| compound | space group | case | theory | work function [eV] |
|---|---|---|---|---|
| Ni2SnSb | P-6m2 | (11-20) surface, 7.8 Å film | HSE12s | 4.77 |
| KAgF₅ | - | slab cut parallel to the (100) plane, about 13 Å thick (on the ordered crystal's own axes), with Br for the outermost F | r2SCAN | 7.62 |